Calculated properties

hexagonal silicon carbide in P6_3mc, #186, Si on the C sublattice at the Si-terminated core of the 90° basal-plane Shockley partial, 4H polytype, Burgers vector 1/3⟨1-100⟩, line along ⟨11-20⟩, glide plane (0001), core structure: glide set, with the single-period reconstruction, one defect per 12.3 Å of line by r²SCAN (remark: not checked against measurements) => core-site defect level (+2/+1) above bulk Ev 0.64 eV, core-site defect level (+1/0) above bulk Ev 0.78 eV, ε(+1/0) − E_VBM in the bulk 0.07 eV
cubic gallium arsenide in F-43m, #216, Ga-core undissociated 60° dislocation with O on the As site,, Burgers vector 1/2⟨110⟩, line along ⟨110⟩, glide plane (111), core structure: glide set, with a 5/7 ring and a single period, one defect per 16.0 Å of line by r²SCAN (remark: not checked against measurements; includes the potential of a charged line, which depends on the cell) => core-site defect level (+1/-1) above bulk Ev 0.19 eV